r2SCAN+rVV10 run on Y in place of Zn at the 180° domain wall on (21-30) in wurtzite ZnO, an IDB* with a kink every 2½ cells, whose step moves those kinks, charge +1, one defect per 89 Å² of wall (remark: not checked against measurements; uncorrected for its images' field, which can attract the wall) finished: binding energy of the defect to the domain wall, positive for attraction = 0.152 eV, absolute domain-to-domain energy difference of the defect = 0.000 eV
PBEsol on r2SCAN+rVV10 geometries run on Mn in place of Ti paired with a vacancy of O at the head-to-tail 90° domain wall on (101) in tetragonal PbTiO3, charge 0, defect at (0.5, 0.5, 0.5) and (0.5, 0.5, 0) of the non-polar parent's cell, one defect per 89 Å² of wall (remark: not checked against measurements) finished: binding energy of the defect to the domain wall, positive for attraction = 0.298 eV, absolute domain-to-domain energy difference of the defect = 0.017 eV
PBEsol on r2SCAN+rVV10 geometries run on O vacancy at the 180° domain wall on (010) in polar orthorhombic (Pca2₁) HfO2, with the tetragonal pattern reversed and the polar layers in register, which is locally Pbca, at +1% biaxial strain across the polar axis, charge +2, defect at (0.25, 0.75, 0.25) of the non-polar parent's cell, 3-fold O site, one defect per 53 Å² of wall (remark: not checked against measurements; uncorrected for its images' field, which can attract the wall) finished: binding energy of the defect to the domain wall, positive for attraction = -0.001 eV, absolute domain-to-domain energy difference of the defect = 0.000 eV
r2SCAN+rVV10 run on yttrium replacing hafnium paired with a vacancy of oxygen at the 180-degree domain wall on (110) in polar orthorhombic (Pca21) Hf0.5Zr0.5O2, reversal of the tetragonal pattern without a polar-layer shift, cations ordered on alternate planes normal to c, one defect of charge +1 per 74 Å² of wall, at (0, 0, 0) and (0.25, -0.25, 0.25) of the nonpolar prototype cell, O site in 3-fold coordination (remark: not checked against measurements; uncorrected for its images' field, which can attract the wall) finished: binding energy of the defect to the domain wall, positive for attraction = 0.982 eV, absolute domain-to-domain energy difference of the defect = 0.000 eV